AgCoF3 [Cmmm]; r2SCAN+U; density 6.05 g/cm³
inverse perovskite AlTi3N; DFT (r2SCAN); density 4.41 g/cm³; energy above competing phases 55 meV/atom; cohesive energy 5.52 eV/atom; states at Fermi level 0.78 per eV per atom
FeMnYSrO6 [Pc]; r2SCAN+U; density 5.68 g/cm³; energy above competing phases 15 meV/atom
Ru3La8I4 [R-3m]; r2SCAN+rVV10; density 6.47 g/cm³; cohesive energy 4.88 eV/atom; states at Fermi level 0.532 per eV per atom